Computed values

Hg3In3As2PSe3 [Cm, #8] by r²SCAN+rVV10 (remark: doubtful: it includes the strain energy of another functional's geometry) => alloy formation enthalpy from the R3m parent compounds HgInAsSe and HgInPSe 0.238 meV/atom
Hg3In3AsP2Se3 [Cm, #8] by r²SCAN+rVV10 (remark: doubtful: it includes the strain energy of another functional's geometry) => alloy formation enthalpy from the R3m parent compounds HgInAsSe and HgInPSe 0.240 meV/atom